| Compound | Space group | Case | Functional | Result | measured |
|---|---|---|---|---|---|
| Bi3S3O2 | I4/mmm, tetragonal | +3% uniaxial deformation along [100], cell otherwise fixed | HISS | theoretical direct band gap 1.001 eV | - |
| Ga2Al2N3P | Cm, monoclinic | - | HSE03+SOC | theoretical direct band gap 0.447 eV | - |
| BiSbO4 | Cm | - | DD-PBE0 | theoretical direct band gap 4.975 eV | - |
| GaAlB2N4 | Cm, monoclinic | ε_biax = -0.8% in the (100) plane | TM | theoretical direct band gap 3.933 eV | - |
| ScInAlN3 | P3m1 | - | RS-DDH | theoretical direct band gap 3.299 eV | - |
| Al5As4Sb | Imm2 | - | LDA | theoretical direct band gap 0.902 eV | - |
| Sr2PtTeO6 | C2/m, monoclinic | - | LC-ωPBE+SOC | theoretical direct band gap 9.007 eV | - |
| In2AlGaSe6 | P1, triclinic | - | HSE | theoretical direct band gap 1.952 eV | - |
| zinc blende copper(I) bromide | - | - | AM05 | theoretical direct band gap 0.475 eV | band gap 3.05 eV (zinc blende, 298 K) |
| K2SCl6 | Fm-3m, cubic | - | rSCAN | theoretical direct band gap 2.618 eV | - |
| Hf2N2Se | Immm, orthorhombic | - | HSE | theoretical direct band gap 2.943 eV | - |
| high-pressure clinoenstatite (magnesium metasilicate) | - | - | MS1 | theoretical direct band gap 5.564 eV | MgSiO3 (enstatite, Pbca): band gap 8.8 eV (300 K, normal-incidence specular reflectance) |
| Al4P2AsSb | Amm2, orthorhombic | ε_biax = +0.75% in the (001) plane | GGA-PBEsol | theoretical direct band gap 0.546 eV | - |
| zinc blende SiGe | - | ε_biax = -1.2% in the (110) plane | TPSSh | theoretical direct band gap 2.752 eV; strain-induced change in total energy 7.495 meV atom⁻¹; mean in-plane stress (negative in compression) -2.518 GPa | - |
| Li2Ba2ZrS5 | C2/m, monoclinic | ε_biax = +1% in the (001) plane | GW (G₀W₀@r²SCAN) | theoretical direct band gap 2.650 eV | - |
| NaSe | Cmce | - | HSE | theoretical direct band gap 2.009 eV | - |
| Rb2Au6Se3S | Cm, monoclinic | - | optB86b-vdW | theoretical direct band gap 1.421 eV | - |
| TiAuAl | F-43m | - | DD-r²SCANH | theoretical direct band gap 1.177 eV | - |
| BaTa2F6 | P-31m, trigonal | - | HSE | theoretical direct band gap 0.613 eV; directionally averaged hole effective mass (harmonic mean) 0.246 m0 | - |
| 2H-aluminum phosphide | - | - | PBEsol+D3(BJ) | theoretical direct band gap 2.393 eV | AlP (cubic, F-43m): smallest direct gap 3.6 eV (4.2 K, at Γ point) |
| macedonite (lead titanate) | - | uniaxial strain ε = -1% along [100] | GW (G₀W₀@PBEsol) | theoretical direct band gap 3.797 eV | - |
| Zn5S2Se2Te | R3m, rhombohedral | - | HSE | theoretical direct band gap 1.239 eV; directionally averaged hole effective mass (harmonic mean) 0.325 m0 | - |
| NaZnSH | R-3m, rhombohedral | with the lattice vectors of NaZnSeH | GGA-PBEsol | theoretical direct band gap 1.982 eV | - |
| Al3AsSb2 | I-4m2, tetragonal | ε_biax = -1.2% in the (001) plane | HSE | theoretical direct band gap 1.618 eV | - |